[PBE0-D3(BJ)//ωB97X-D3(BJ)] the gas-phase dissociative ionization e⁻ + Al(NH3) → Al + NH3⁺ + 2 e⁻ (remark: not checked against measurements; a structure keeps a stray imaginary mode): minimum energy thermochemically required for the reaction at 0 K = 10.59 eV
[LAK on r2SCAN geometries] a-InGaZnO4 (cooling rate 3 K/ps), O atom (bonded to 2 Ga and 2 Zn at 1.86 to 2.10 Å), quenched, defect-free, sample ID 5 (remark: such values missed their lab check; a learned potential made the glass): ¹⁷O quadrupole coupling C_Q (eQV_zz/h) = 3.30 MHz
[r2SCAN+rVV10] bare (110) face of molybdenum, reaction imidazole → N2C3H3* + H* (by N-H scission), 1.12 nm² supercell: Bader charge of the reacting Mo atom at the transition state = 0.29 e, Bader charge of the reacting N atom at the transition state = -1.07 e, Bader charge of the reacting H atom at the transition state = 0.05 e
[ωB97M-V//ωB97X-D3(BJ)] the gas-phase dissociation SiI2⁻ → SiI⁻ + I (remark: not checked against measurements): ΔE_diss(0 K) = 3.11 eV
[ωB97M-V//ωB97X-D3(BJ)] gas-phase reaction Ru(dmbd)(CO)2 + Si(NH2)(OSiH3)3 → RuH(NHSi(OSiH3)3)(dmbd)(CO)2, second reactant: a molecular model of an amino group on oxide; surface modeled: silicon oxynitride; dmbd: 2,3-dimethylbutadiene (remark: not checked against measurements): reaction enthalpy ΔHr (298 K) = 4.5 kJ mol⁻¹, Gibbs free energy of reaction at 100 °C and 1 bar = 90.8 kJ mol⁻¹, Gibbs free energy of reaction at 200 °C and 1 bar = 113.9 kJ mol⁻¹, Gibbs free energy of reaction at 300 °C and 1 bar = 136.7 kJ mol⁻¹, Gibbs free energy of reaction at 400 °C and 1 bar = 159.4 kJ mol⁻¹
[r²SCAN] amorphous mixed oxide of indium, gallium and zinc in the atomic proportions 1:1:2, O atom (bonded to 1 Ga and 2 Zn; 3.25 Å from the defect) at an O vacancy holding two H (charge +2; as one H on metal and a hydroxyl; the missing O was bonded to 2 In and 2 Zn; nearest metals Zn at 1.8 Å, In at 2.1 Å, In at 2.4 Å, Zn at 3.0 Å and Ga at 3.4 Å) (remark: not checked against measurements; a learned potential made the glass; without the cell's charged background, about 0.2 eV higher per unit of positive charge; with the core hole its sign may differ): O 1s binding energy shift without final-state effects, relative to the O average in the defect-free film = 0.30 eV, O 1s binding energy shift in the initial-state approximation, relative to the same atom without the defect = 0.32 eV
[B2GP-PLYP-D3(BJ)//ωB97X-D3(BJ)] gaseous In(NEtMe)2, name: bis(ethylmethylamido)indium (remark: not checked against measurements): first vertical ionization energy = 6.94 eV, electron affinity (vertical) = 1.40 eV, electron affinity (adiabatic) = 1.96 eV, VDE of the anion = 2.18 eV
[r²SCAN] N at the Σ11 (113)[1-10] STGB in fcc Cu, at interstitial sites, 3.14 atoms nm⁻² of solute: minimum N-Cu distance = 1.97 Å, Bader charge of the N solute = -1.24 e, grain boundary expansion relative to the clean boundary, measured along the boundary normal = 0.09 Å
[scalar-relativistic r2SCAN] single gas-phase pair of neutral Sc and Bi atoms, energetically most favorable electronic state identified: highest occupied molecular orbital energy at a separation of 1.3 Å = -3.99 eV, highest occupied molecular orbital energy at a separation of 1.4 Å = -3.97 eV, highest occupied molecular orbital energy at a separation of 1.5 Å = -3.64 eV, highest occupied molecular orbital energy at a separation of 1.6 Å = -3.30 eV, highest occupied molecular orbital energy at a separation of 1.8 Å = -4.21 eV, highest occupied molecular orbital energy at a separation of 2 Å = -4.27 eV
[harmonic transition-state theory on RPBE//rev-vdW-DF2] surface reaction HCOOH* + O* ⟶ HCOO* + OH* on the Ru(10-11) slab: log10(kf/s⁻¹) at 200 °C, per site at unit coverages = 13.0, log10(kf/s⁻¹) at 300 °C, per site at unit coverages = 13.1, log10(kf/s⁻¹) at 400 °C, per site at unit coverages = 13.1, log10 kb (s⁻¹ per site, unit coverages) at 300 °C = 5.7
[r2SCAN+rVV10] Mo(CO)6 adsorbed on bare CoSi2(111), ending in a Si-Co-Si trilayer, coverage 0.91 per nm², intact (remark: at best metastable, as a reacted form is lower in r2SCAN+rVV10): deformation energy of the surface = 0.57 eV, adsorbate deformation energy = 2.18 eV, ΔE_int of the deformed adsorbate and slab = -3.39 eV, nonlocal correlation contribution to the adsorption energy (dispersion) = -0.70 eV
[RPBE//rev-vdW-DF2] Ir(MeCp)(chd) adsorbed on Ir(211), chd: 1,3-cyclohexadiene (remark: the same calculation in rev-vdW-DF2 missed its lab check on binding energies; some starts fell apart, so it may be short-lived): ΔG_ads (harmonic approximation, 200 °C, 10 Pa) = -0.49 eV, ΔG_ads (harmonic approximation, 300 °C, 10 Pa) = -0.17 eV, ΔG_ads (harmonic approximation, 400 °C, 10 Pa) = 0.15 eV